According to transition-state theory on r²SCAN+rVV10, an individual Al atom on an uncovered GaN(10-10) substrate (remark: this method missed its lab check on barriers; the search for paths was incomplete; a saddle lies slightly off the traced path) has a rate per path of hopping in the easiest direction (25 °C) of 5.7e+07 s⁻¹, a rate per path of hopping in the easiest direction (100 °C) of 5.3e+08 s⁻¹, a rate per path of hopping in the easiest direction (250 °C) of 6.7e+09 s⁻¹ and a rate per path of hopping in the easiest direction (400 °C) of 2.7e+10 s⁻¹.
According to DFT (PBEsol), a single platinum atom on the TiN(111) surface capped by a full NH monolayer at the lattice sites of the next nitrogen layer (not reacted with the substrate) (remark: the same calculation in r2SCAN+rVV10 missed its lab check; rests on an intact structure that is metastable against reacting with the surface; the program warned about an electronic state; an idealized termination) has a binding energy against the free atom (positive if bound) of 2.65 eV.
According to r²SCAN+rVV10, a Si atom (in C3H9Si; bonded to 3 C, and to 3 Ru of the surface) of reacted SiHMe3 (split into C3H9Si (on Ru) and H (on Ru)) on uncovered (0001) face of ruthenium (surface concentration Γ = 0.99 nm⁻²) (remark: other products may be lower) has a shortest bond length Si-C of 1.89 Å, a longest bond length Si-C of 1.93 Å, a shortest bond length Si-Ru (to the surface) of 2.42 Å, a longest bond length Si-Ru (to the surface) of 2.70 Å and a height above the adsorbate-free surface's top heavy atom of 2.1 Å.
According to transition-state theory on r²SCAN+rVV10, the reaction RuO4 → RuO3* + O* at a full inhibitor layer of trichloro(propyl)silane (bound by Si(nPr)Cl3 → SiC3H7Cl2* + Cl*; 2.0 per nm²) on clean (111) facet of Cu (1.48 nm² supercell, gas pressure 10 Pa) (remark: not checked against measurements; from a constrained structure, not a true saddle; the inhibitors move aside, over an unknown barrier; the rate leaves out the wait in a deeper state, so may be far too fast; the top may be a constrained point on the way into the layer; with estimated vibrations) has a Arrhenius activation energy of the reaction from the adsorbed state (250 °C) of 0.30 eV, a log10 of the prefactor of the reaction from the adsorbed state in s⁻¹ (250 °C) of 12.1, a log10 of the rate constant of the reaction from the adsorbed state in s⁻¹ (250 °C) of 9.2, a log10 of the reverse rate constant in s⁻¹ (250 °C) of -23.1 and a log10 of the reaction probability per collision (250 °C) of -0.8.